gas-phase dissociative electron attachment e⁻ + ReO(OMe) → Re(OMe)⁻ + O; ωB97M-V//ωB97X-D3(BJ) (remark: not checked against measurements); reaction threshold energy from thermochemistry at 0 K 5.99 eV
electron-attachment-induced cleavage of vapor-phase GaOF into neutral GaO and the atomic fluorine anion; CCSD(T)//ωB97X-D3(BJ) (remark: not checked against measurements); reaction threshold energy from thermochemistry at 0 K 1.41 eV
the gas-phase dissociative electron attachment e⁻ + GeOF → GeF⁻ + O; ωB97M-V//ωB97X-D3(BJ) (remark: not checked against measurements); reaction threshold energy from thermochemistry at 0 K 3.03 eV
gas-phase dissociative ionization e⁻ + YCl2(NHMe) → YCl(NHMe)⁺ + Cl + 2 e⁻; ωB97M-V//ωB97X-D3(BJ) (remark: not checked against measurements); reaction threshold energy from thermochemistry at 0 K 11.31 eV
gas-phase dissociative electron attachment e⁻ + ZnMe(Me-amd) → Zn(Me-amd) + CH3⁻, Me-amd: N,N'-dimethylacetamidinato; r2SCAN-D4//ωB97X-D3(BJ) (remark: not checked against measurements); reaction threshold energy from thermochemistry at 0 K 3.05 eV
gas-phase ion-pair formation e⁻ + GeH3(NHMe) → GeH3⁻ + NHMe⁺ (rearranged) + e⁻; r2SCAN-D4//ωB97X-D3(BJ) (remark: not checked against measurements); reaction threshold energy from thermochemistry at 0 K 7.60 eV
gas-phase dissociative electron attachment e⁻ + Ga(CH2Ph)Cl2 → GaCl2 + CH2Ph⁻; PBE0-D3(BJ)//ωB97X-D3(BJ) (remark: not checked against measurements); reaction threshold energy from thermochemistry at 0 K 1.74 eV
gas-phase dissociative electron attachment e⁻ + Ru(allyl)Br → RuBr + allyl⁻; B2GP-PLYP-D3(BJ)//ωB97X-D3(BJ) (remark: not checked against measurements); reaction threshold energy from thermochemistry at 0 K 2.76 eV